When the SrHf0.75Zr0.25O3/Sr0.5Pb0.5Hf0.25Ti0.75O3 heterojunction, pseudomorphic on PbHf0.25Ti0.75O3(001) is calculated with a dielectric-dependent hybrid + SOC (remark: this method failed a lab check: barrier for electrons), the electron barrier from the first layer into the second is -2.08 eV. When a V3B2(100)/CaSc2O4(100) stack is calculated with r2SCAN+rVV10 (remark: this method failed a lab check: work of separation), the work of separation is 2.20 J/m². We ran r2SCAN+rVV10 on Fd-3m ZnGa2O4(110) on R-3m B6As(10-11) and found that its work of separation is 1.83 J/m², its shortest distance across is 1.40 Å and its interface dipole is -0.423 eV. We ran r2SCAN+rVV10 with HSE06 band edges on ZrTe2(0001)/Cs2TeCl6(110) (remark: this method failed a lab check: a barrier's change between two metals on one substrate) and found that its electron barrier is 1.27 eV and its hole barrier is 1.92 eV.